clean β-Ga₂O₃(010) surface, surface O atom (bonded to 2 Ga, and to Al of the adsorbate; level with the adsorbate-free surface's top heavy atom) beside reacted AlMe3 (split into C2H6Al (on Ga and O) and CH3 (on Ga)), adsorption density 0.73 nm⁻²
functional: r2SCAN+rVV10
remark: the surface is metastable, as it has a lower form; other products may be lower
shortest bond length O-Ga: 1.91 Å
longest bond length O-Ga: 1.95 Å
bond length O-Al (to the adsorbate): 1.76 Å